First-principles data

* β-Si₃N₄(0001) (NH₂: 6.0 nm⁻², NH: 6.0 nm⁻²), band of the bend of NH bonded to two Si (2 modes per cell) at the reacting site before the step Mo(CO)6 → Mo(CO)5* + CO, 1.5 nm² supercell: GGA-PBEsol (remark: not checked against measurements; rough, from few k-points) per-cell infrared absorption intensity summed over x and y in the surface plane 400 km/mol
* substitutional Cl at the Mo site 4.6 Å below the Mo/Si-terminated (110) surface of tetragonal MoSi₂, Cl shifts off the site during geometry optimization: rev-vdW-DF2 (remark: this method missed its lab check on pure metals) substitution energy ΔE_sub (Cl source: HCl gas minus 0.5 H₂, Mo sink: solid Mo) 6.56 eV